At the hybrid DFT (HSE06) level, ordered Cd0.5Hg0.25Mg0.25Te in P1 shows a volume of 34.9 Å³ per atom. At the DFT (r2SCAN) level, RuNi2Cu(1 1 0) surface in P4/mmm (film 3.6 angstroms in thickness) shows a mean distance to the nearest neighbour of 2.403 Å, a distance between the film's outermost nuclei of 1.872 Å and a shortest distance between two atoms of 2.373 Å. At the hybrid DFT (HSE06) level, neutral Va_P (site 5 of 5) in ordered In0.2Ga0.8P in R3m (30 atoms per supercell) shows a calculated widest gap near the Fermi level of 0.204 eV and a calculated gap between filled and empty levels of 0.000 eV. According to PET-OMat-S (machine-learned potential), a neutral Zn vacancy (next to 4 Se) in Cd3Zn2Se4Te in R3m (40-atom cell, from the pure elements) has a defect formation energy of 2.60 eV.